{"compound": "thermal ALD of CoAl on Al/Co-terminated CoAl(110) from Co(tmeda)Cl2, then Al(CH3CH(CH2)CH3)3", "system": "doses: 10 Pa for 2 s then 100 Pa for 10 s, with 5 s purges, tmeda: tetramethylethylenediamine", "method": "a mean-field microkinetic model on r²SCAN+rVV10//rev-vdW-DF2 (worse than guessing on published processes)", "remark": "this model missed its lab check; the model has no sink for the precursor's carbon, so any that stays limits growth; the slab's lower magnetic state isn't used; no growth of CoAl, with solid C favoured; that may be false, as this functional puts deposition too far uphill", "net Al growth per cycle (100 °C) [atoms/nm²]": 0.00, "net Co growth per cycle (100 °C) [atoms/nm²]": 0.00, "net Al growth per cycle (200 °C) [atoms/nm²]": 0.035, "net Co growth per cycle (200 °C) [atoms/nm²]": 0.00, "net Al growth per cycle (300 °C) [atoms/nm²]": 0.00, "net Co growth per cycle (300 °C) [atoms/nm²]": 0.00}
{"compound": "thermal ALD of CuAl2 on Al/Cu-terminated θ-CuAl2(101) from Cu(acac)2, then Al(CH3)3, then H2", "system": "doses: 10 Pa for 2 s then 100 Pa for 10 s then 100 Pa for 10 s, with 5 s purges, acac: acetylacetonate", "method": "a mean-field microkinetic model on rev-vdW-DF2 (worse than guessing on published processes)", "remark": "this model missed its lab check; growth from the precursor alone may be false; the precursor already loosens a ligand as it lands; the model has no sink for the precursor's carbon, so any that stays limits growth; saturation is unsure, as dense layers rebuild the surface; self-limited growth, off the film's composition, with solid Al2O3 favoured", "net Al growth per cycle (400 °C) [atoms/nm²]": 3.5, "net Cu growth per cycle (400 °C) [atoms/nm²]": 0.18}
{"compound": "thermal ALD of Ni2Al3 on Al-terminated Ni2Al3(10-11) from NiCp2, then Al(CH3CH(CH2)CH3)3", "system": "doses: 10 Pa for 2 s then 100 Pa for 10 s, with 5 s purges", "method": "a mean-field microkinetic model on rev-vdW-DF2 (worse than guessing on published processes)", "remark": "this model missed its lab check; the model has no sink for the precursor's carbon, so any that stays limits growth; the cycles deposit an excess of the co-reactant's metal, with solid C favoured; the co-reactant alone keeps depositing its own metal", "net Al growth per cycle (400 °C) [atoms/nm²]": 350000, "net Ni growth per cycle (400 °C) [atoms/nm²]": 0.011}
{"compound": "thermal ALD of RuAl on Al/Ru-terminated RuAl(110) from RuO4, then Al(CH3)3", "system": "doses: 10 Pa for 2 s then 100 Pa for 10 s, with 5 s purges", "method": "a mean-field microkinetic model on RPBE//rev-vdW-DF2 (worse than guessing on published processes)", "remark": "this model missed its lab check; saturation is unsure, as dense layers rebuild the surface; no growth of RuAl, with solid Al2O3 favoured; that may be false, as this functional puts deposition too far uphill", "net Al growth per cycle (400 °C) [atoms/nm²]": 0.00, "net Ru growth per cycle (400 °C) [atoms/nm²]": 0.00}